| Crystal | Symmetry | Method | low-frequency dielectric constant |
|---|---|---|---|
| β-SrCN2 | R-3m | DFT (PBE) | 8.1 |